B2GP-PLYP-D3(BJ)//ωB97X-D3(BJ) run on gas-phase dissociative electron attachment e⁻ + TaF4(OiPr) → TaF4 + OiPr⁻ (remark: not checked against measurements) finished: thermochemical onset at 0 K = 3.14 eV
CCSD(T)//ωB97X-D3(BJ) run on gas-phase dissociative electron attachment e⁻ + HfCl3(OMe) → HfCl3 + OCH3⁻ (remark: not checked against measurements) finished: thermochemical onset at 0 K = 3.91 eV
B2GP-PLYP-D3(BJ)//ωB97X-D3(BJ) run on cleavage of gaseous (ZnCl₂)2 into the monomer anion ZnCl₂⁻ and a neutral ZnCl₂ monomer upon electron capture (remark: not checked against measurements) finished: thermochemical onset at 0 K = -0.15 eV
r2SCAN-D4//ωB97X-D3(BJ) run on Cl⁻ + HfF⁺ ion-pair channel of gas-phase HfFCl under electron impact (remark: not checked against measurements) finished: thermochemical onset at 0 K = 8.65 eV
B2GP-PLYP-D3(BJ)//ωB97X-D3(BJ) run on gas-phase Mo(CO)⁺ production via e⁻ + Mo(CO)(N₂) → Mo(CO)⁺ + N₂ + 2e⁻ (remark: not checked against measurements; a ground state's spin is unsure) finished: thermochemical onset at 0 K = 7.05 eV
PBE0-D3(BJ)//ωB97X-D3(BJ) run on capture of a free electron by vapor-phase GeCl(OH)₂ with dissociation to GeCl(OH)⁻ + OH (remark: not checked against measurements) finished: thermochemical onset at 0 K = 1.27 eV
PBE0-D3(BJ)//ωB97X-D3(BJ) run on the gas-phase dissociative electron attachment e⁻ + SiF3(StBu) → SiF2(StBu)⁻ + F (remark: not checked against measurements) finished: thermochemical onset at 0 K = 4.52 eV
r2SCAN-D4//ωB97X-D3(BJ) run on gas-phase dissociative electron attachment e⁻ + SiH2(OEt) → SiH2⁻ + OEt (remark: not checked against measurements; a structure keeps a stray imaginary mode) finished: thermochemical onset at 0 K = 2.44 eV